First-principles data

When hydrolytic Ge–O scission in aqueous acid (H3O⁺) of the Ge(OH)F2-OSiH3 cluster representing the oxide of SiGe (3 additional explicit water molecules, 1 M etchant, associative mechanism) is calculated with ωB97M-V/SMD//B3LYP-D4 (remark: this method missed its lab check; probably too high, as the hydronium must stay beside the bond), the ΔE_elec of the reactant complex vs. separated reactants is -32.4 kJ mol⁻¹, the electronic energy of transition state 1 (germanium–oxygen bond formation) referenced to the infinitely separated reactants is -23.3 kJ mol⁻¹, the electronic energy of INT1 (adduct) relative to the isolated reactants is -59.1 kJ mol⁻¹, the electronic energy of the second transition state (2 hydrogen transfers) with respect to the isolated reactants is -32.7 kJ mol⁻¹, the electronic energy of the second intermediate (adduct) relative to the isolated reactants is -51.3 kJ mol⁻¹ and the electronic energy change from the separated reactants to transition state 3 (hydrogen transfer) is -34.8 kJ mol⁻¹.
When HBr attack on a Ti(OH)3-OTi(OH)3 cluster representing TiO2 with Ti–O bond rupture in aqueous medium (extra explicit H2O: 3, etchant: 1 mol/L, preassociated, pathway: metal binds incoming ligand first) is calculated with ωB97M-V/SMD//B3LYP-D4 (remark: this method missed its lab check; includes the metal's uptake of water; the metal may hold too few waters; forms with a further bridge, which can be much lower, were left out), the ΔE_elec of the reactant complex vs. separated reactants is -111.1 kJ mol⁻¹, the electronic energy of transition state 1 (titanium–bromine bond formation) referenced to the infinitely separated reactants is -68.6 kJ mol⁻¹, the electronic energy of the pre-cleavage intermediate bearing a new non-water ligand on the metal, referenced to the free reactants is -91.8 kJ mol⁻¹ and the electronic energy change from the isolated reactants to the product complex is -68.6 kJ mol⁻¹.
We ran ωB97M-V/SMD//B3LYP-D4 on the solution-phase oxidation by HO2⁻ of the Si–Si linkage in SiH2(SiH3)–SiH3 (a cluster mimicking silicon, with water as solvent) (2 additional explicit water molecules, 1 M etchant, stepwise oxidation) (remark: this method missed its lab check) and found that its ΔE_elec of the reactant complex vs. separated reactants is -28.3 kJ mol⁻¹, its electronic energy of the intermediate relative to separated reactants, bond intact is -44.4 kJ mol⁻¹, its electronic energy of the second transition state relative to the separated reactants, Si-O forms, Si-Si breaks, O-O breaks and H transfer is -1.7 kJ mol⁻¹ and its electronic energy change from the isolated reactants to the product complex is -549.7 kJ mol⁻¹.
When the aqueous oxidation of the Ge-Si bond of Ge(SiH3)2(OH)-SiH3 (a cluster model of SiGe) by H2O2 with HCl (3 further explicit waters, etchant at 1 mol/L, its parts already together, multistep oxidation) is calculated with ωB97M-V/SMD//B3LYP-D4 (remark: this method missed its lab check), the ΔE_elec of the reactant complex vs. separated reactants is -47.6 kJ mol⁻¹, the relative electronic energy of TS1 (Si–O formation and H transfer, separated reactants set to zero) is 10.2 kJ mol⁻¹, the electronic energy of the first intermediate relative to the separated reactants (with the bond whole) is 2.3 kJ/mol, the TS2 electronic energy (Ge-Si bond breaks, vs. free reactants) is 25.2 kJ mol⁻¹, the electronic energy of the second intermediate relative to the separated reactants (with the bond broken and nothing in its place) is -16.3 kJ/mol and the electronic energy of the third transition state relative to the separated reactants (Ge-O forms, O-O breaks and 2 H transfers) is 24.2 kJ/mol.
When the aqueous etching reaction in which HF acts with HCl to split the Si–N bond of Si(OH)2F-NHSiH3 (a model cluster for Si3N4) (with 3 extra water molecules treated explicitly, 1 mol L⁻¹ preassembled etchant, via an associative pathway) is calculated with ωB97M-V/SMD//B3LYP-D4 (remark: this method missed its lab check), the ΔE_elec of the reactant complex vs. separated reactants is -51.7 kJ mol⁻¹, the electronic energy of transition state 1 (silicon–fluorine bond formation) referenced to the infinitely separated reactants is -44.3 kJ mol⁻¹, the electronic energy ΔE of the addition intermediate referenced to the free reactants is -112.9 kJ mol⁻¹, the TS2 electronic energy (Si-N bond breaks, vs. free reactants) is -84.5 kJ mol⁻¹ and the electronic energy change from the isolated reactants to the product complex is -143.1 kJ mol⁻¹.
We ran ωB97M-V/SMD//B3LYP-D4 on the aqueous cleavage of the Si-O bond of Si(OH)3-OSi(NH2)3 (a cluster model of silicon oxynitride) by OH⁻ (3 further explicit waters, etchant at 1 mol/L, associative path) (remark: this method missed its lab check) and found that its ΔE_elec of the reactant complex vs. separated reactants is -96.7 kJ mol⁻¹, its electronic energy of transition state 1 (silicon–oxygen bond formation) referenced to the infinitely separated reactants is -35.2 kJ mol⁻¹, its electronic energy ΔE of the addition intermediate referenced to the free reactants is -74.9 kJ mol⁻¹, its TS2 electronic energy (Si-O bond breaks, vs. free reactants) is -57.3 kJ mol⁻¹ and its electronic energy change from the isolated reactants to the product complex is -91.2 kJ mol⁻¹.
We ran ωB97M-V/SMD//B3LYP-D4 on the aqueous cleavage of the Ge-O bond of Ge(GeH3)2(OH)-OGeH3 (a cluster model of germanium's native oxide) by water (neat H₂O, direct path not via an adduct, 3 added explicit H₂O) (remark: this method missed its lab check) and found that its ΔE_elec of the reactant complex vs. separated reactants is -41.5 kJ mol⁻¹, its electronic energy of the transition state relative to the separated reactants (Ge-O forms, Ge-O breaks and 2 H transfers) is 50.7 kJ/mol and its electronic energy change from the isolated reactants to the product complex is -39.1 kJ mol⁻¹.